Calculated properties

scalar-relativistic r2SCAN run on isolated C⁰–P⁰ atom pair, lowest electronic state found, relative to the separate atoms (remark: not checked against measurements) finished: interaction energy (1.3 Å apart) = -2.705 eV, interaction energy (1.4 Å apart) = -4.622 eV
B2GP-PLYP-D3(BJ)//ωB97X-D3(BJ) run on the gas-phase dissociative ionization e⁻ + RuMeCl3 → RuCl3 + CH3⁺ + 2 e⁻ (remark: not checked against measurements; a ground state's spin is unsure) finished: thermochemical threshold energy at 0 K = 11.97 eV
PBEsol on HSE06 geometries run on SiO2 on the (110) surface of Si0.75Ge0.25 constrained in plane to the silicon lattice, O vacancy (charge 0; 4.7 Å into the amorphous SiO2 from the interface; nearest its centre are Si at 1.2 Å, Si at 1.4 Å and O at 2.1 Å) in a stack (remark: atoms' shifts narrowly missed their lab check; one small model of the interface) finished: initial-state Si 2p binding-energy shift caused by the defect (one atom 1.2 Å from the defect's centre) = -0.22 eV, initial-state Si 2p binding-energy shift caused by the defect (one atom 1.4 Å from the defect's centre) = -0.24 eV, initial-state O 1s binding-energy shift caused by the defect (one atom 2.1 Å from the defect's centre) = 0.02 eV, initial-state O 1s binding-energy shift caused by the defect (one atom 2.3 Å from the defect's centre) = 0.00 eV, initial-state O 1s binding-energy shift caused by the defect (one atom 2.4 Å from the defect's centre, the lower in value of 2 sorts there) = 0.05 eV, initial-state O 1s binding-energy shift caused by the defect (one atom 2.4 Å from the defect's centre, the higher in value of 2 sorts there) = 0.14 eV
r2SCAN ΔSCF on r2SCAN+rVV10 geometries run on SiO2(101) (α-cristobalite, single SiOH: 4.9 nm⁻²), C atom (in C5H5Mg; bonded to H, 2 C and Mg; one of 5 alike) of the adsorbed product of the step O-H* + MgCp2 → O-Mg(C5H5)* + CpH, coverage 0.61 per nm² (remark: not checked against measurements; the product may have lower forms) finished: core-level C 1s binding-energy shift (relative to C bonded to H, 2 C and Mg in gaseous MgCp2) = -0.39 eV, initial-state part of the C 1s shift (relative to C bonded to H, 2 C and Mg in gaseous MgCp2) = 0.07 eV, final-state (screening) part of the C 1s shift (relative to C bonded to H, 2 C and Mg in gaseous MgCp2) = -0.46 eV